First-principles data

HSE06 hybrid DFT predicts that rhombohedral HgMgSe$_{2}$ (R3m) has a calculated smallest direct gap of 1.117 eV. MACE-MPA-0 (machine-learned potential) predicts that orthorhombic Fe$_{3}$HfRu$_{3}$Si$_{3}$Zr$_{2}$ (Imm2) has a formation energy of -0.5 eV per atom.